mBJ run on InGeO3 (space group P-31m), aluminum-for-germanium substitution (Al_{Ge}), 1 in 6 finished: net spin magnetic moment per cell = 1 μB, largest on-site spin moment = 0.312 μB
PBEsol run on W2Fe3Al2 (space group R3m), manganese-for-iron substitution (Mn_{Fe}) (site 1 of 3), 1 in 12 (remark: doubtful) finished: net spin magnetic moment per cell = 0.146 μB, largest on-site spin moment = 0.050 μB